First-principles data

When an O atom (bonded to 3 In and 1 Zn at 2.03 to 2.34 Å) in amorphous In-Ga-Zn oxide (In:Ga:Zn = 1:3:6) (defect-free, quenched sample 7) is calculated with r2SCAN with semicore states (remark: such values missed their lab check; a learned potential made the glass), the nuclear quadrupole coupling constant C_Q of ¹⁷O is 4.37 MHz.

When one Xe atom in amorphous GeS2 (at one cell's lowest site, centred 3.34 Å from the nearest atom of the undisturbed glass, closest contact Xe to S 3.51 Å, at rest) is calculated with r2SCAN+rVV10 (remark: a learned potential made the glass), the highest harmonic normal-mode frequency of the gas species with the glass network fixed is 70 cm^-1, the 2nd highest harmonic frequency of the guest (host atoms fixed) is 40 cm^-1 and the guest harm. vib. freq. (3rd highest, glass fixed) is 40 cm^-1.

When Ca-substituted GaSb (F-43m, 3.12% Ca occupancy on the Ga site, 5.5×10²⁰ cm⁻³) (neutral dopant superlattice, lattice fixed at the undoped r2SCAN+rVV10 value, 3m site, without SOC) is calculated with r2SCAN (remark: not checked against measurements; another form is close in energy, and other methods may prefer it), the relative band velocity at E_F (doped/undoped, with the dopant-array band-folding correction) is 0.91, the band-unfolding weight on the Fermi surface is 78 %, the fraction of the band's weight on calcium at the Fermi surface is 1.0 % and the projected weight of the undoped band on the atom to be replaced, at the Fermi surface is 0.7 %.

When an O atom (bonded to 1 In and 3 Ga; 2.67 Å from the defect) at an O vacancy (charge 0; the missing O was bonded to 1 In and 3 Ga; nearest metals Ga at 1.4 Å, In at 2.0 Å, Ga at 2.3 Å, Ga at 2.6 Å and Ga at 3.5 Å) in In-Ga-Zn oxide (amorphous, 1:2:1 metal atomic ratio) is calculated with LAK on r2SCAN geometries (remark: such values missed their lab check; a learned potential made the glass; the sign means little, as η is near 1), the nuclear quadrupole coupling constant C_Q of ¹⁷O is -3.04 MHz.

When an N-vacancy–2F complex near the interface of a Si3N4 overlayer on the polar Al0.25Ga0.75N faces (cation-polar (0001) Al0.25Ga0.75N/Si3N4 interface #1, site 1.4 Å into Al0.25Ga0.75N) is calculated with HISS (remark: one site in one model; the same calculation in HSE06 missed its lab check), the (+1/-1) charge transition level above the VBM of Al0.25Ga0.75N is 3.63 eV.

We ran HSE06 on r2SCAN geometries on a Zn atom (bonded to 4 O; 3.08 Å from the defect) at interstitial H (charge +1; as a hydroxyl; nearest metals In at 2.5 Å, Zn at 2.5 Å, Zn at 2.5 Å, Ga at 2.8 Å and Zn at 3.1 Å) in amorphous InGaZnO4 (remark: such values missed their lab check; a learned potential made the glass) and found that its ⁶⁷Zn quadrupole coupling constant (C_Q) is -19.1 MHz.

When the surface step Al(CH3)3(ads) → Al(CH3)2(ads) + CH3(ads) on Al/Sc-terminated Al3Sc(111) with a preadsorbed acac coverage of 2.5 nm⁻² (2.03 nm² cell, acac: acetylacetonate) is calculated with rev-vdW-DF2 (remark: this method missed its lab check on clean surfaces' barriers; the layer rearranges into a higher form than its reference, and a lower one may exist), the barrier height from the adsorbed reactant to the transition state is 0.60 eV, the reverse E_a relative to isolated adsorbed products is 1.15 eV and the transition-state energy referenced to the vapour-phase reactant is -0.29 eV.

When an O atom (bonded to 1 Si at 1.64 Å and 2 Hf at 2.26 to 2.33 Å; 2.6 Å from the defect's centre; 1.0 Å into the amorphous HfO2 from the interface) at interstitial H (charge -1; 1.5 Å into the amorphous SiO2 from the interface) in a stack of amorphous HfO2 on an amorphous SiO2 substrate is calculated with PBEsol ΔSCF on HSE06 geometries (remark: atoms' shifts narrowly missed their lab check; one small model of the interface), the XPS binding-energy shift of O 1s from the same atom's defect-free value is -0.02 eV, the initial-state contribution to the O 1s core-level shift relative to the same atom without the defect is 0.18 eV and the final-state contribution to the O 1s core-level shift relative to the same atom without the defect is -0.20 eV.

We ran HSE06 on Cu_{Si} in disilicon dinitride oxide in Cmc21 (N↑ − N↓ equivalent to 4 μB at q = +1 and 3 μB at q = 0) (remark: such values missed their lab check) and found that its Franck–Condon energy E_FC in final charge state +1, from the ground-state geometry of initial charge state 0 is 0.71 eV, its electron–phonon coupling strength (Huang–Rhys factor) in charge state +1, from the geometry of charge state 0 is 11, its effective mode energy in charge state +1, one-dimensional +1/0 configuration coordinate is 49 meV, its Franck–Condon energy E_FC in final charge state 0, from the ground-state geometry of initial charge state +1 is 0.76 eV, its electron–phonon coupling strength (Huang–Rhys factor) in charge state 0, from the geometry of charge state +1 is 12 and its effective mode energy in charge state 0, one-dimensional +1/0 configuration coordinate is 52 meV.

We ran HSE06 on the (In_{Ga} + Cd_{Ga}) complex in gallium(III) nitride (charge 0, spin 1/2, about Cs symmetry, nucleus: N with 2 Ga at 1.89 Å, 1 In at 2.11 Å and 1 Cd at 2.14 Å, 3.39 Å from the atom with the most spin) and found that its p-orbital spin population in the atom's PAW sphere is 0.103 electrons.

When aqueous-phase rupture of the Si-H bond of the Si model Si(SiH3)F2-H by OH⁻ accompanied by N(CH3)4⁺ (associative reaction path, 1 M etchant as a preformed complex, 3 added explicit waters) is calculated with ωB97M-V/C-PCM//B3LYP-D4 (remark: this method missed its lab check; in ωB97M-V/SMD it lies below a neighboring minimum, so is no barrier from that side), the ΔG‡ of TS3 (step with 2 H transfers) with respect to the separated reactants at 25 °C is -8.4 kJ/mol.

We ran harmonic transition-state theory on optB88-vdW//rev-vdW-DF2 on the reaction Co(tmeda)Cl2* → Co(CH3N(CH3)CH2CHN(CH3)CH3)Cl2* + H* on Si-terminated CoSi2(111) precovered with 6.1 Co per nm² (1.49 nm² cell, tmeda: tetramethylethylenediamine) (remark: the same calculation in rev-vdW-DF2 missed its lab check on clean surfaces' barriers; the barrier may be too high, as the path starts above the reactants' lowest state; may be too fast, as any rise to the separated fragments isn't counted) and found that its base-10 logarithm of the reactive sticking coefficient at 300 °C is 0.0.